Calculated properties

Compound	Case	Functional	Remark	Total m_spin [μ_B]
one N atom on free-standing graphene with a divacancy rebuilt as three pentagons and three heptagons	at the transition state for passing through	r²SCAN+rVV10	bonds of the sheet break open	0.00